First-principles data

CuAu-ordered Ga2PAs in P-4m2 by PBEsol (remark: doubtful) => mean electronic relative permittivity 12.23
NiCoFe in I4mm by PBE => density of states at the Fermi level 1.254 states/eV per atom, mean Fermi velocity 2.409 10⁵ m/s, spin polarisation near the Fermi level -74.26 %, largest spin moment on one atom 2.609 μB